HSE06 with spin–orbit coupling predicts that In0.4375Ga0.5625As/In0.4375Al0.5625As0.875Sb0.125 on InP(001) has a conduction band offset (In0.4375Al0.5625As0.875Sb0.125 relative to In0.4375Ga0.5625As) of 0.583 eV, a valence band offset (In0.4375Ga0.5625As relative to In0.4375Al0.5625As0.875Sb0.125) of 0.118 eV, a calculated energy gap of In0.4375Ga0.5625As of 0.627 eV and a calculated energy gap of In0.4375Al0.5625As0.875Sb0.125 of 1.33 eV.
r2SCAN+rVV10 predicts that a Sn (110) (I4_1/amd)/LuIr2 (110) (Fd-3m) stack, lattice match 2 has a work of separation of 3.16 J/m², a minimum interfacial distance of 2.61 Å and a V_CPD of -0.313 eV.
r2SCAN+rVV10 predicts that Cmm2 V2MoO8(010) on Pnma SrV2O6(101), fit 2 has a work of separation of 1.18 J/m², a minimum interfacial distance of 1.97 Å and a potential step due to the interface dipole of 0.645 eV.
r2SCAN+rVV10 with HSE06 band edges gives α-In2Se3 monolayer (tetrahedral In down)/Hf (10-10) (remark: the sheet didn't stay whole; this method failed a lab check: a barrier's change between two contacts, against spectra) an Ec − EF at the interface of 0.423 eV and an EF − Ev at the interface of 1.11 eV.
r2SCAN+rVV10 gives a Pb (100) (Fm-3m)/Ca2Ge (001) (Pnma) stack a minimum interfacial distance of 2.79 Å and a potential step due to the interface dipole of 1.12 eV.
r2SCAN+rVV10 predicts that a Si (111) (Fd-3m)/YOF (01-12) (R-3m) stack, lattice match 2 has a minimum interfacial distance of 1.69 Å.
r2SCAN+rVV10 gives a Sr3SnO (110) (Pm-3m)/As2Se3 (010) (P2_1/c) stack a minimum interfacial distance of 2.63 Å and a potential step due to the interface dipole of -2.27 eV.
HSE06 with r2SCAN's spin-orbit shift gives the 2D heterostructure GeBi2Te4/PtSTe a calculated energy gap of PtSTe of 1.23 eV.
r2SCAN+rVV10 gives the LaScO3 (010)–RuAl (110) interface a separation between the metal and substrate slabs of 1.52 Å.
HSE06 with r2SCAN's spin-orbit shift predicts that the 2D heterostructure ZrNBr/HfNBr has a calculated energy gap of HfNBr of 2.97 eV and a calculated energy gap of ZrNBr of 2.58 eV.
r2SCAN+rVV10 with HSE06 band edges predicts that a film of InP (111)B (F-43m) on Ge2Sb2Te5 (0001) (P-3m1) has a valence band offset (InP relative to Ge2Sb2Te5) of -0.133 eV and a conduction band offset (InP relative to Ge2Sb2Te5) of 0.916 eV.
r2SCAN+rVV10 predicts that the CdF2 (111)–Ni (001) interface has a separation between the metal and substrate slabs of 1.69 Å.
HSE06 with r2SCAN's spin-orbit shift gives the 2D heterostructure WTeSe/ZrSSe a calculated energy gap of ZrSSe of 1.38 eV and a calculated energy gap of WTeSe of 1.49 eV.
r²SCAN predicts that B2 RuGa (Pm-3m) has a ρ of 10.52 g/cm3, an energy above the convex hull of competing phases of 5 meV per atom, a crystal binding energy relative to isolated atoms of 4.89 eV per atom and a DOS(EF) of 0.88 per eV per atom.
r2SCAN+rVV10 gives MoS2 monolayer/Zr (10-10) (remark: the sheet didn't stay whole) an unrelaxed work of separation W_sep of 3.23 J/m², a sheet-to-surface distance of 1.92 Å, a WF of the contact of 3.96 eV and a vacuum-level shift ΔE_vac upon sheet adsorption of 1.01 eV.
r2SCAN+rVV10 predicts that a Ge2As2Te5 (0001) (P-3m1)/La2O3 (0001) (P-3m1) stack has a work of separation of 0.407 J/m², a minimum interfacial distance of 3.57 Å and a potential step due to the interface dipole of 0.0618 eV.
r2SCAN+rVV10 predicts that a NdScO3 (100) (Pnma)/SnO2 (100) (P4_2/mnm) stack, lattice match 2 has a work of separation of 2.30 J/m², a minimum interfacial distance of 2.01 Å and a potential step due to the interface dipole of -1.48 eV.
r2SCAN+rVV10 with HSE06 band edges predicts that a film of CdSnAs2 (100) (I-42d) on Ba2PdF6 (100) (Cmce) has a valence band offset (CdSnAs2 relative to Ba2PdF6) of 2.00 eV and a conduction band offset (CdSnAs2 relative to Ba2PdF6) of -1.84 eV.
r2SCAN+rVV10 with HSE06 band edges predicts that a film of ZrO2 (100) (Pca2_1) on BaSe3 (001) (P-42_1m) has a valence band offset (ZrO2 relative to BaSe3) of -2.25 eV and a conduction band offset (ZrO2 relative to BaSe3) of 1.40 eV.
r2SCAN+rVV10 predicts that a BN (0001) (P6_3/mmc)/CaF2 (111) (Fm-3m) stack has a work of separation of 0.281 J/m², a minimum interfacial distance of 2.93 Å and a potential step due to the interface dipole of -0.247 eV.
r2SCAN+rVV10 with HSE06 band edges gives a film of InGaN2 (010) (Pmc2_1) [wurtzite (10-10)] on Cu2CdSiSe4 (110) (Pmn2_1), lattice match 2 a valence band offset (InGaN2 relative to Cu2CdSiSe4) of -0.245 eV and a conduction band offset (InGaN2 relative to Cu2CdSiSe4) of -0.224 eV.
r2SCAN+rVV10 predicts that a TaGe2 (0001) (P6_222)/Sb2Te (0001) (P-3m1) stack has a work of separation of 0.942 J/m², a minimum interfacial distance of 2.73 Å and a V_CPD of 0.108 eV.
r²SCAN gives Ir3Pt in contact with ZrO2 (remark: a learned potential made the glass) a metal work function after separation from the dielectric of 5.25 eV and an unrelaxed work of separation of 1.69 J/m².
r2SCAN+rVV10 gives CdTeI (C2/m, monoclinic) a calculated band gap Eg of 1.37 eV.
r²SCAN predicts that PuGaSb2 (C222_1, orthorhombic) has a W_adh with Mg(0001) (DFT, r²SCAN) of 1.49 J/m² and a wetting ratio Wad/2γ with Mg(0001) (r²SCAN) of 1.223.
r2SCAN+rVV10 with HSE06 band edges predicts that a film of ZnPdF6 (0001) (R-3) on AgCoO2 (0001) (P6_3/mmc) has a valence band offset (ZnPdF6 relative to AgCoO2) of -1.89 eV and a conduction band offset (ZnPdF6 relative to AgCoO2) of -0.780 eV.
r2SCAN+rVV10 gives Cmcm CaAg(111) on Pmn21 Te2SO7(110) a minimum interfacial distance of 2.16 Å and a potential step due to the interface dipole of -2.45 eV.
r2SCAN+rVV10 gives the La-terminated La2SiO5 (010)–CuAu (101) interface a separation between the metal and substrate slabs of 2.38 Å.
r2SCAN with HSE06 band edges predicts that the Ir/SiGe (110) interface has an Ec − EF at the interface of 0.764 eV and an EF − Ev at the interface of 0.270 eV.
r2SCAN+rVV10 gives Imma Zn2SnO4(101) [spinel (111)] on P-3m1 PtS2(0001) a work of separation of 0.672 J/m², a minimum interfacial distance of 2.18 Å and a potential step due to the interface dipole of 0.0394 eV.
a dielectric-dependent hybrid with spin–orbit coupling gives the interface of KNbO3 with Bi0.5La0.5ScO3, strained to CaHfO3 (001) a valence band offset (KNbO3 relative to Bi0.5La0.5ScO3) of -0.769 eV, a calculated energy gap of KNbO3 of 2.90 eV and a calculated energy gap of Bi0.5La0.5ScO3 of 3.81 eV.
r2SCAN+rVV10 gives a Ru5Si3 (100) (Pbam)/Na2Se (111) (Fm-3m) stack (remark: this method failed a lab check: work of separation) a work of separation of 0.938 J/m².